Formula	Case	Theory	Remark	Result
freestanding HfO2 membrane with (-111) faces and 5 cation layers, derived from the monoclinic P21/c polymorph	under +1.5% biaxial strain, clean surfaces	r²SCAN+rVV10	not checked against measurements	mean cation–anion bond length in cation layer 1 (numbered from the surface, average of the two faces) 2.118 Å; mean cation–anion bond length in cation layer 2 (numbered from the surface, average of the two faces) 2.135 Å; mean cation–anion bond length in cation layer 3 (numbered from the surface, average of the two faces) 2.134 Å
freestanding ZrO2 membrane with (111) faces and 5 cation layers, derived from the monoclinic P21/c polymorph	2 × (O → NH) per face per cell, cell area 49 Å²	r²SCAN+rVV10	not checked against measurements	mean cation–anion bond length in cation layer 1 (numbered from the surface, average of the two faces) 2.136 Å; mean cation–anion bond length in cation layer 2 (numbered from the surface, average of the two faces) 2.144 Å; mean cation–anion bond length in cation layer 3 (numbered from the surface, average of the two faces) 2.140 Å
a free-standing (010) film of 6 cation layers cut from monoclinic (P21/c) Hf0.5Zr0.5O2	Hf and Zr in alternate planes, at -1.5% biaxial strain, bare	r²SCAN+rVV10	not checked against measurements	average bond length in cation layer 1 from the surface with the higher vacuum level 2.069 Å; average bond length in cation layer 2 from the surface with the higher vacuum level 2.124 Å; average bond length in cation layer 3 from the surface with the higher vacuum level 2.119 Å; average bond length in cation layer 4 from the surface with the higher vacuum level 2.118 Å; average bond length in cation layer 5 from the surface with the higher vacuum level 2.125 Å; average bond length in cation layer 6 from the surface with the higher vacuum level 2.073 Å